Si(100)-(2×1), with one H on each dimer atom, then modified (H replaced by Cl: 0.8 per nm²), recoil ejection of Cl from the surface, kick along the outward normal to the Cl atom, which has 1 Cl-Si bond to the surface and is outermost, 1.18 nm² cell at 0 K by DFT-r2SCAN (remark: on a coarse k-mesh that may miss the band edges) -> calculated electronic band gap of the surface slab before the recoil impulse 1.70 eV